DFT results

Task: estimate the transition-state theory on HSE06-D3(BJ)//r²SCAN+rVV10 with a ωB97M-V cluster correction result for the etch step (*O)3Si(NH2) + HF(g) + H2O(g) → (*O)2SiF(NH2) + *OH + H2O(g) (HF breaking the Si-O back bond, with H2O as the proton's relay) on α-cristobalite SiO2(101) with 4.9 NH2 per nm² (1.63 nm² cell) (remark: r2SCAN+rVV10 missed its lab check on barriers; a lower path may exist; the products lie above the transition state; the surface is metastable, as it has a lower form).
Answer: log10 of the rate constant in s⁻¹ for reaction from the adsorbed state at 25 °C -13.5, log10 of the rate constant in s⁻¹ for reaction from the adsorbed state at 250 °C -2.7 and log10 of the rate constant in s⁻¹ for reaction from the adsorbed state at 600 °C 3.0